Formula & Symmetry & Method & Mean atomic volume [Å³ per atom] \\
\hline
La$_5$Cu$_2$Au$_5$ & C2/m & DFT (r2SCAN) & 25.1 \\
Ga4Pd2RhSr & R-3m & DFT (r2SCAN) & 18.4 \\
V6WCr5 & Cmmm & DFT (r2SCAN) & 13.0 \\
C17H15ClO2 & P21 & r2SCAN+rVV10 & 9.4 \\